First-principles data

| Compound | Space group | System | Theory | Remark | Result | expt. |
|---|---|---|---|---|---|---|
| Sn2Si5C6Ge | R3m | 2.5 GPa | r2SCAN | - | density of states within about 0.4 eV of the Fermi level 0.090 states/eV per atom | - |
| Pd7Ag | Fm-3m | - | PET-OMAD-S (machine-learned potential) | - | shear modulus (Hill average) 38.74 GPa; Young's modulus (Hill average) 108.7 GPa; elastic constant C11 209.0 GPa; elastic constant C12 174.8 GPa; elastic constant C44 66.33 GPa; Poisson's ratio (Hill average) 0.403 | - |
| silicon(IV) selenide | I-42d | - | PET-MAD-S 1.6+D3(BJ) (machine-learned potential) | - | shear modulus (Hill average) 19.29 GPa; Young's modulus (Hill average) 47.36 GPa; elastic constant C11 52.38 GPa; elastic constant C12 2.79 GPa; elastic constant C13 28.57 GPa; elastic constant C33 49.13 GPa | - |
| Pt2Ni9Ge | I4/mmm | ordering with I4/mmm symmetry, 67% of pairs unlike | r2SCAN | - | density of states within about 0.4 eV of the Fermi level 0.913 states/eV per atom; spin polarisation near the Fermi level -56.21 %; largest spin moment on one atom 0.824 μB; energy relative to the P4/mmm order -3.419 meV/atom | - |
| Pd4Ag2AlZn | P4/mmm | - | PBEsol | - | density of states within about 0.2 eV of the Fermi level 0.266 states/eV per atom; shear modulus (Hill average) 57.32 GPa; Young's modulus (Hill average) 153.6 GPa; elastic constant C11 227.6 GPa; elastic constant C12 109.9 GPa; elastic constant C13 143.0 GPa | - |
| ScAsS4 | I-4 | - | HISS+SOC | - | mean electron effective mass 0.75 electron masses | - |
| B2AsSb | R3m | - | r2SCAN | - | calculated smallest direct gap 1.297 eV | - |
| C6H4ClNO | P2_1 | - | r2SCAN+D3(BJ) | doubtful | hole mass (harmonic mean over directions) 2.501 m_e | - |
| AgCu3Al3 | I4mm | at the lattice parameters of AgCu3In3 | r2SCAN | - | density of states within about 0.2 eV of the Fermi level 0.342 states/eV per atom | - |
| L10 NiFe | - | +1.5% [110] uniaxial strain | LDA (VWN) | - | density of states within about 0.2 eV of the Fermi level 0.700 states/eV per atom; mean Fermi velocity 4.222 10⁵ m/s; spin polarisation near the Fermi level -23.88 %; largest spin moment on one atom 2.493 μB | unstrained Fe0.5Ni0.5 (alloy, Fm-3m): ordered moment = 2.54 μB (single crystal, for Fe, 300 K, disordered, neutron scattering) |
| YWAs3 | P21/m | -0.5% biaxial strain in the (001) plane | MACE-MPA-0 (machine-learned potential) | - | energy relative to the unstrained cell 0.124 meV/atom; mean in-plane stress, positive in tension -0.134 GPa | - |
| cubic zirconium trialuminide | - | - | LDA | - | density of states within about 0.2 eV of the Fermi level 0.462 states/eV per atom | - |